With r2SCAN+rVV10, we obtain for the reaction In-O-H* + AlMe3 → In-O-AlMe2* + CH4 (next cycle's ligand exchange; following O-H* + InMe3 → O-InMe2* + CH4 and then O-InMe2* + H2O → O-InMe(OH)* + CH4 and then O-InMe(OH)* + H2O → O-In(OH)2* + CH4; the grafted In is bonded to one O and one OH of the surface) on α-cristobalite SiO2(101) with 4.9 single silanols per nm² (1.63 nm² cell) (remark: the starting surface has a lower form) an outward dipole moment change Δμ per cell after the reaction step, relative to the surface before it, excluding any gas-phase product of -0.39 e Å. With HSE06 ΔSCF on r2SCAN geometries, we obtain for the O atom (of those within 4 Å) whose 1s level changes most at an O vacancy (charge +2) in amorphous InGaZnO4 (cooled at 3 K/ps) (remark: not checked against measurements; a learned potential made the glass; without the cell's charged background, about 0.2 eV higher per unit of positive charge; some sites aren't minima in HSE06; some sites include a lasting rearrangement of the glass) a mean shift in O 1s core-electron binding energy (ΔCEBE) across the 4 sites whose first coordination shell is 1 In, 1 Ga and 1 Zn, measured from the O average in the defect-free film of 0.10 eV and a mean shift in O 1s core-electron binding energy (ΔCEBE) across the 4 sites whose first coordination shell is 1 In, 1 Ga and 2 Zn, measured from the O average in the defect-free film of 0.33 eV. Calculations on Zr at the Σ13 (510)[001] symmetric tilt grain boundary in fcc Cu (area per solute atom of 0.98 nm²) with r2SCAN (remark: not checked against measurements) yield a free-surface segregation energy, ΔE_seg^FS, relative to substitutional solute in bulk Cu, for the lowest-energy site on either fracture surface (negative = segregation favored) of -0.58 eV. With DD-r2SCAN, we obtain for vanadium substituting for Zn in B4 ZnO (M_tot = 1 μ_B at q = +2, M_tot = 2 μ_B at q = +1) a mass-weighted structural difference ΔQ = (Σ m_i ΔR_i²)^½ between charge states +2 and +1 of 1.69 amu^½ Å and a maximum atomic displacement between charge states +2 and +1 of 0.12 Å. Calculations on the reaction Zr(Me2amd)* + F* + H(Me2amd)(g) → Zr(Me2amd)2* + HF(g) (Me2amd = N,N'-dimethylacetamidinate) at a top Zr atom (originally bonded to 6 F) on β-ZrF4(-111) slab (1.80 nm² slab cell) with RPBE//r2SCAN+rVV10 (remark: not checked against measurements) yield an energy of reaction for ligand uptake of 2.04 eV. Calculations on Y/InSe monolayer with one upper-face Se monovacancy (one Y atom, no substrate) with HSE06+rVV10 on r2SCAN+rVV10 geometries (remark: the same calculation in r2SCAN+rVV10 missed its lab check; a lower state that displaces an atom of the sheet isn't counted) yield an adsorption energy at the most stable site, relative to the isolated atom (positive = bound) of 4.15 eV and a most favorable site energy, adatom on the perfect sheet as reference of -0.67 eV. With PBEsol on HSE06 geometries, we obtain for a Zn_Ge center in tetragonal GeO2 (charge -1, spin 1/2, about D2h symmetry, nucleus: Ge with 6 O at 1.87 to 1.91 Å, 5.74 Å from the atom with the most spin, mean of 2 alike) (remark: not a gapped ground state in this method) a ⁷³Ge NQCC (eQV_zz/h) of 16.7 MHz and a ∫(ρ↑ − ρ↓) dV over the atom's Voronoi cell of 0.000 electrons. Calculations on a near-interface H interstitial at HfO2 on GaN(0001) (2.4 Å from interface 2 toward the GaN bulk, N-polar GaN(000-1) in contact with HfO2, +1 charge state bonded to 1 N, -1 charge state bonded to 3 Ga) with HISS (remark: one site in one model; one charge is only metastable; its depth differs with its charge; the same calculation in HSE06 missed its lab check) yield an ε(+1/0) − E_VBM, GaN of 6.15 eV. Calculations on the aqueous cleavage of the Hf-N bond of Hf(NH2)3-NHHf(NH2)3 (a cluster model of a nitrogen-rich nitride of Hf) by HF2⁻ (3 further explicit waters, etchant at 1 mol/L, a path on which the metal first binds the new group) with r2SCAN-D4/SMD//B3LYP-D4 (remark: this method missed its lab check; includes the metal's uptake of water; the metal may hold too few waters; forms with a further bridge, which can be much lower, were left out) yield a Gibbs free energy change at 25 °C from the separated reactants to transition state 4 (H-transfer step) of -406.6 kJ mol⁻¹, a fourth-intermediate Gibbs energy measured from the separated reactants, with the bond whole and a new group other than water on the metal, 25 °C of -413.5 kJ mol⁻¹ and a Gibbs free energy of the fifth transition state (Hf–N bond cleavage) relative to the separated reactants at 25 °C of -385.9 kJ mol⁻¹. Calculations on a free-standing (101) film of 12 cation layers cut from polar orthorhombic (Pca21) ZrO2 (polar axis c, bare, faces named by its polarization as cut) with r2SCAN+rVV10 (remark: not checked against measurements; the film left that phase as it relaxed, and what it became depends on the search) yield an effective coordination number (ECoN) of cation layer 11 from the positive polar face of 6.6. Calculations on polar orthorhombic (Pca21) Hf0.5Zr0.5O2 with Si on 6.25% of the cation sites and Ce on 6.25% of the cation sites (stress-free, one quasi-random Hf14Zr14Si2Ce2O64 cell) with r2SCAN+rVV10 yield a mass density of 7.847 g/cc and an effective infrared-active mode frequency of 279 cm⁻¹. With HSE06-D3(BJ)//r2SCAN+rVV10, we obtain for the reaction Sn* + 2 In(CH3)3(g) → [2 In in Sn's place, with 2 CH3 adsorbed]* + Sn(CH3)4(g) at a top Sn atom (originally bonded to 5 O) on SnO2 (rutile, P4₂/mnm, clean (110) surface) (1.29 nm² slab cell) (remark: not checked against measurements; a state may be metastable; sensitive to the slab's thickness) a conversion-step reaction energy (negative = exothermic) of -4.39 eV.